Simulation summary

amorphous Ga-Zn-O with Ga:Zn = 2:1, O atom (bonded to 4 Ga; to 3 Ga without the defect; 2.65 Å from the defect) at an O vacancy holding two H (charge 0; as two H on metals; the missing O was bonded to 3 Ga; nearest metals Ga at 1.8 Å, Ga at 2.1 Å, Ga at 2.2 Å, Zn at 3.4 Å and Ga at 3.5 Å); LAK on r²SCAN geometries (remark: such values missed their lab check; a learned potential made the glass); quadrupole coupling C_Q of ¹⁷O: 3.96 MHz
amorphous In-Ga-O with In:Ga = 1:2, O atom (bonded to 1 In and 2 Ga; 2.91 Å from the defect) at an O vacancy (charge +2; the missing O was bonded to 2 Ga; nearest metals Ga at 1.9 Å, Ga at 2.7 Å, Ga at 2.8 Å, In at 2.8 Å and Ga at 3.1 Å); DFT-r2SCAN (remark: such values missed their lab check; a learned potential made the glass); quadrupole coupling C_Q of ¹⁷O: 4.92 MHz; field-gradient asymmetry η: 0.41
amorphous Ga-Zn oxide (Ga:Zn = 1:2), O atom (bonded to 2 Ga and 1 Zn; to 2 Ga and 2 Zn without the defect; 3.25 Å from the defect) at an O vacancy (charge +2; the missing O was bonded to 1 Ga and 2 Zn; nearest metals Zn at 1.9 Å, Ga at 2.2 Å, Zn at 2.6 Å, Ga at 3.2 Å and Ga at 3.9 Å); DFT-r2SCAN (remark: such values missed their lab check; a learned potential made the glass; includes a lasting rearrangement of the glass); quadrupole coupling C_Q of ¹⁷O: 5.60 MHz; field-gradient asymmetry η: 0.68
amorphous Ga-Zn oxide (Ga:Zn = 5:1), O atom (bonded to 2 Ga and 1 Zn; to 2 Ga and 2 Zn without the defect; 1.98 Å from the defect) at an O vacancy holding one H (charge +1; as H on metal; the missing O was bonded to 3 Ga; nearest metals Ga at 1.9 Å, Ga at 2.0 Å, Ga at 2.1 Å, Ga at 3.0 Å and Ga at 3.5 Å); LAK on r²SCAN geometries (remark: such values missed their lab check; a learned potential made the glass); quadrupole coupling C_Q of ¹⁷O: 5.31 MHz
amorphous In-Zn-O with In:Zn = 1:2, O atom (bonded to 1 In and 2 Zn; 3.81 Å from the defect) at an O vacancy (charge +2; the missing O was bonded to 2 In and 2 Zn; nearest metals In at 2.2 Å, Zn at 2.2 Å, In at 2.3 Å, Zn at 2.8 Å and Zn at 3.4 Å); HSE06 on r²SCAN geometries (remark: such values missed their lab check; a learned potential made the glass); quadrupole coupling C_Q of ¹⁷O: 4.62 MHz
amorphous InGaZnO4 of low density (4.75 g/cm³), O atom (bonded to 1 Ga and 2 Zn; 3.23 Å from the defect) at an O vacancy (charge +2; the missing O was bonded to 2 Ga and 2 Zn; nearest metals Ga at 1.7 Å, Zn at 2.1 Å, Ga at 2.5 Å, Zn at 2.7 Å and Ga at 3.1 Å); DFT-r2SCAN (remark: such values missed their lab check; a learned potential made the glass; includes a lasting rearrangement of the glass); quadrupole coupling C_Q of ¹⁷O: 5.27 MHz; field-gradient asymmetry η: 0.14
amorphous In-Ga-Zn oxide (In:Ga:Zn = 3:1:1), O atom (bonded to 3 In; 3.62 Å from the defect) at interstitial H (charge +1; as a hydroxyl; nearest metals In at 2.4 Å, Zn at 2.5 Å, Zn at 2.6 Å, In at 2.6 Å and In at 2.6 Å); DFT-r2SCAN (remark: such values missed their lab check; a learned potential made the glass); quadrupole coupling C_Q of ¹⁷O: 3.56 MHz; field-gradient asymmetry η: 0.84
amorphous Ga-Zn-O with Ga:Zn = 1:5, O atom (bonded to 2 Ga and 2 Zn; 3.74 Å from the defect) at an O vacancy (charge 0; the missing O was bonded to 1 Ga and 3 Zn; nearest metals Ga at 1.5 Å, Zn at 1.6 Å, Zn at 2.7 Å, Zn at 2.8 Å and Zn at 3.1 Å); HSE06 on r²SCAN geometries (remark: such values missed their lab check; a learned potential made the glass); quadrupole coupling C_Q of ¹⁷O: 4.24 MHz
amorphous In-Ga-O with In:Ga = 1:5, O atom (bonded to 1 In and 2 Ga; 3.07 Å from the defect) at an O vacancy holding one H (charge -1; as H on metal; the missing O was bonded to 1 In and 2 Ga; nearest metals In at 1.9 Å, Ga at 2.0 Å, Ga at 2.8 Å, Ga at 3.5 Å and Ga at 3.6 Å); LAK on r²SCAN geometries (remark: such values missed their lab check; a learned potential made the glass; it may ionize in a larger cell; metals trap two of the electrons, and in HSE06 such forms are almost never as stable as charge +1); quadrupole coupling C_Q of ¹⁷O: 4.48 MHz
amorphous In-Ga-Zn oxide (In:Ga:Zn = 3:1:2), O atom (neighbours Zn at 1.98 Å (which has 5 O), In at 2.06 Å (5 O), In at 2.18 Å (5 O); 3.78 Å from the defect) at an O vacancy with one H 4.4 Å away (charge -1; as H on metal; the missing O was bonded to 3 In; the metals nearest to the vacant site are In at 1.5 Å, In at 2.2 Å, Ga at 2.5 Å, In at 2.7 Å and In at 3.5 Å); LAK on r²SCAN geometries (remark: such values missed their lab check; a learned potential made the glass; it may ionize in a larger cell; metals trap two of the electrons, and in HSE06 such forms are almost never as stable as charge +1; includes a lasting rearrangement of the glass); quadrupole coupling C_Q of ¹⁷O: 4.92 MHz; field-gradient asymmetry η: 0.49
amorphous Ga-Zn oxide (Ga:Zn = 1:1), O atom (bonded to 3 Ga and 1 Zn at 1.92 to 2.22 Å), defect-free, quenched sample 5; r²SCAN with semicore states (remark: such values missed their lab check; a learned potential made the glass); quadrupole coupling C_Q of ¹⁷O: 3.70 MHz
non-crystalline In–Ga–Zn oxide with [In]:[Ga]:[Zn] = 1:2:1, O atom (bonded to 3 Ga; 3.01 Å from the defect) at an O vacancy (charge 0; the missing O was bonded to 1 In, 1 Ga and 1 Zn; nearest metals In at 1.3 Å, Ga at 1.7 Å, Zn at 3.2 Å, In at 3.4 Å and Zn at 3.5 Å); LAK on r²SCAN geometries (remark: such values missed their lab check; a learned potential made the glass; includes a lasting rearrangement of the glass); quadrupole coupling C_Q of ¹⁷O: 6.05 MHz
amorphous In-Ga-Zn oxide (In:Ga:Zn = 1:4:1), O atom (bonded to 1 In and 2 Ga; 2.99 Å from the defect) at interstitial H (charge -1; as a hydroxyl; nearest metals Ga at 2.5 Å, Zn at 2.7 Å, In at 2.7 Å, Ga at 3.0 Å and In at 3.0 Å); HSE06 on r²SCAN geometries (remark: such values missed their lab check; a learned potential made the glass; it may ionize in a larger cell; metals trap two of the electrons, and in HSE06 such forms are almost never as stable as charge +1; includes a lasting rearrangement of the glass); quadrupole coupling C_Q of ¹⁷O: 4.55 MHz
a-Ga₂O₃, O atom (bonded to 2 Ga; 2.62 Å from the defect) at an O vacancy (charge +2; the missing O was bonded to 3 Ga; nearest metals Ga at 1.9 Å, Ga at 2.1 Å, Ga at 2.4 Å, Ga at 3.5 Å and Ga at 3.5 Å); DFT-r2SCAN (remark: such values missed their lab check; a learned potential made the glass); quadrupole coupling C_Q of ¹⁷O: 5.73 MHz; field-gradient asymmetry η: 0.56
amorphous In-Ga-O with In:Ga = 2:1, O atom (neighbours Ga at 1.81 Å (which has 4 O), Ga at 1.90 Å (4 O), In at 2.13 Å (6 O); 3.4 Å from the defect) at an O vacancy (charge 0; the missing O was bonded to 1 In and 2 Ga; nearest metals In at 1.5 Å, Ga at 1.9 Å, In at 3.2 Å, Ga at 3.2 Å and Ga at 3.4 Å); DFT-r2SCAN (remark: such values missed their lab check; a learned potential made the glass; includes a lasting rearrangement of the glass); quadrupole coupling C_Q of ¹⁷O: 5.38 MHz; field-gradient asymmetry η: 0.64
non-crystalline In–Ga–Zn oxide with [In]:[Ga]:[Zn] = 2:1:3, O atom (bonded to 1 In, 1 Ga and 3 Zn at 1.90 to 2.50 Å), sample 4, generated by quenching, no defect introduced; LAK on r²SCAN geometries (remark: such values missed their lab check; a learned potential made the glass); quadrupole coupling C_Q of ¹⁷O: 3.22 MHz
amorphous In-Zn-O with In:Zn = 2:1, O atom (bonded to 3 In and 1 Zn; 2.87 Å from the defect) at an O vacancy holding one H (charge +1; as H on metal; the missing O was bonded to 3 In and 1 Zn; nearest metals In at 2.3 Å, In at 2.4 Å, In at 2.4 Å, Zn at 2.7 Å and In at 2.9 Å); HSE06 on r²SCAN geometries (remark: such values missed their lab check; a learned potential made the glass; the structure isn't a minimum in HSE06; includes a lasting rearrangement of the glass); quadrupole coupling C_Q of ¹⁷O: -3.30 MHz
non-crystalline In–Ga–Zn oxide with [In]:[Ga]:[Zn] = 5:1:3, O atom (bonded to 2 In and 2 Zn at 2.01 to 2.18 Å), sample 5, generated by quenching, no defect introduced; LAK on r²SCAN geometries (remark: such values missed their lab check; a learned potential made the glass); quadrupole coupling C_Q of ¹⁷O: 1.76 MHz
non-crystalline In–Ga–Zn oxide with [In]:[Ga]:[Zn] = 1:3:2, O atom (bonded to 1 Ga and 2 Zn; to 1 Ga and 3 Zn without the defect; 2.96 Å from the defect) at an O vacancy holding one H (charge +1; as H on metal; the missing O was bonded to 1 Ga and 3 Zn; nearest metals Zn at 1.9 Å, Zn at 1.9 Å, Ga at 2.4 Å, Zn at 3.0 Å and Ga at 3.4 Å); DFT-r2SCAN (remark: such values missed their lab check; a learned potential made the glass); quadrupole coupling C_Q of ¹⁷O: 4.42 MHz; field-gradient asymmetry η: 0.83
amorphous In-Ga-Zn oxide (In:Ga:Zn = 1:1:2), O atom (bonded to 1 In and 3 Zn; 3.83 Å from the defect) at interstitial H (charge -1; as a hydroxyl; nearest metals Zn at 2.4 Å, Zn at 2.5 Å, Zn at 2.5 Å, Ga at 2.5 Å and Zn at 2.9 Å); HSE06 on r²SCAN geometries (remark: such values missed their lab check; a learned potential made the glass; it may ionize in a larger cell; metals trap two of the electrons, and in HSE06 such forms are almost never as stable as charge +1); quadrupole coupling C_Q of ¹⁷O: 2.55 MHz
amorphous In-Zn-O with In:Zn = 5:1, O atom (bonded to 3 In and 1 Zn; 3.02 Å from the defect) at an O vacancy holding one H (charge -1; as H on metal; the missing O was bonded to 3 In; nearest metals In at 1.8 Å, In at 2.1 Å, In at 2.4 Å, In at 3.4 Å and In at 3.6 Å); HSE06 on r²SCAN geometries (remark: such values missed their lab check; a learned potential made the glass; it may ionize in a larger cell; metals trap two of the electrons, and in HSE06 such forms are almost never as stable as charge +1); quadrupole coupling C_Q of ¹⁷O: 1.18 MHz
amorphous In-Zn-O with In:Zn = 1:1, O atom (bonded to 2 In and 2 Zn at 2.00 to 2.20 Å), sample 6, generated by quenching, no defect introduced; r²SCAN with semicore states (remark: such values missed their lab check; a learned potential made the glass); quadrupole coupling C_Q of ¹⁷O: 3.41 MHz
amorphous In-Ga-Zn oxide (In:Ga:Zn = 2:3:1), O atom (bonded to 1 In and 2 Ga at 1.90 to 2.16 Å), defect-free, quenched sample 6; r²SCAN with semicore states (remark: such values missed their lab check; a learned potential made the glass); quadrupole coupling C_Q of ¹⁷O: 3.78 MHz
non-crystalline In–Ga–Zn oxide with [In]:[Ga]:[Zn] = 1:3:6, O atom (bonded to 1 In, 1 Ga and 1 Zn; 2.54 Å from the defect) at interstitial H (charge -1; as H on metal; nearest metals Zn at 1.6 Å, In at 2.2 Å, Zn at 2.6 Å, Ga at 2.7 Å and Ga at 3.1 Å); HSE06 on r²SCAN geometries (remark: such values missed their lab check; a learned potential made the glass; usually not the lowest form at this charge; includes a lasting rearrangement of the glass); quadrupole coupling C_Q of ¹⁷O: 5.79 MHz